gas-phase reaction between Si(CH3)4 and atomic F yielding Si(CH2)(CH3)3 and HF by abstraction by ωB97X-D3(BJ) => r(C–H) of the reacting bond in the first reactant 1.10 Å, BO_Mayer(C–H) of the reacting bond in reactant 1 0.93, Hirshfeld charge of the reaction-site C atom in the first reactant -0.24 e
4H-SiC (P63mc), interstitial H, 4H polytype, charge +1 by PBEsol (partly with r2SCAN force constants) + T-matrix (remark: not checked against measurements; the defect's scattering is probably a little low; a charged defect's resonance can depend on the cell's size; rough, as an atom is too loosely held to be harmonic; rough, as it relaxed to another structure than r2SCAN's; that move may be an artifact of one k-point; rough, as its distortion may be an artifact of one k-point) => lowest frequency of resonant phonon scattering, identified from phase shifts, sharp or broad 6.3 THz
subsurface F_i in Mo(100), 1.3 F/nm², most stable site at depth ≤ 2.15 Å by rev-vdW-DF2 => vertical offset of F above the highest atoms of the clean substrate -2.59 Å, F–Mo nearest-neighbour distance 2.11 Å, Bader charge on F -0.82 e
gas-phase reaction CH2CHNCCH2 → CH2CNH + C2H2 by PBE0-D3(BJ) => ν_imag of the transition state (magnitude) 1540 cm-1, length of the breaking C-H bond in the transition state 1.288 Å, length of the breaking C-N bond in the transition state 2.234 Å, N-H bond length in the transition state (forming bond) 1.428 Å
XeF2 adsorbed on bare Pd(111), coverage 0.95 per nm², intact by r2SCAN+rVV10 (remark: at best metastable, as a reacted form is lower in r2SCAN+rVV10) => distortion energy of the surface on adsorption 0.01 eV, distortion energy of the adsorbate, E_dist,ads 0.32 eV, ΔE_int of the deformed adsorbate and slab -0.85 eV, ΔEc,nl on adsorption (nonlocal dispersion term) -0.17 eV, ΔZPE of adsorption -0.02 eV, top harmonic vibrational wavenumber of the adsorbate 462 cm-1
8-formula-unit BaTiO3 perovskite supercell with 1 Na substituted for Ba and 1 F for O, most favorable arrangement found, cell and ions relaxed, space group P1, pseudo-cubic axes with a ≤ b ≤ c, monodomain fixed-strain response at 0 K by r2SCAN+rVV10 with PBEsol's Born charges and ε∞ (remark: this method missed its lab check; functionals give different space groups; the cell is polar, so this may be a frozen ferroelectric's response) => εr along a between E = −1 and +1 MV/cm 210, field-induced polarization along a at 1 MV/cm (stiffer sense) 16.64 μC/cm2, energy stored per unit volume at 1 MV/cm along a, in the less easily polarised sense 4.84 J/cm³
3C-SiC:Mn (F-43m, [Mn] = 1.5×10²¹ cm⁻³, 3.12% of Si sites), neutral dopants arranged periodically, fixed undoped r2SCAN cell, without spin-orbit interaction by HSE06 on r2SCAN geometries (remark: not checked against measurements) => calculated band gap Eg of the undoped host 2.223 eV
C on an inner site of N in free-standing monolayer WSi2N4 by r2SCAN+rVV10 (remark: a shallow level, mostly set by the cell's size; depends on the cell's size; such values missed their lab check) => acceptor level (0/-1) above Ev 0.43 eV, acceptor level (0/-1) below Ec 1.81 eV, ε(0/-1) − E_vac -4.78 eV